Calculated properties

cubic Ni12FeMn3 (Im-3m) | MACE-MPA-0 (machine-learned potential) | Voigt–Reuss–Hill shear modulus: 99.63 GPa | aggregate Young's modulus Y (VRH): 255.7 GPa | elastic constant C11: 287.4 GPa | elastic constant C12: 151.5 GPa | elastic constant C44: 128.8 GPa | isotropic Poisson ratio (VRH): 0.283
Mg2Ag3Cd3 (P-6m2), +0.8% uniaxial strain along [1-100] | PBEsol | N(E) within ~0.2 eV of EF: 0.302 states/eV per atom | E(ε) − E(0): 0.283 meV/atom | axial stress under uniaxial loading (tensile positive): 0.739 GPa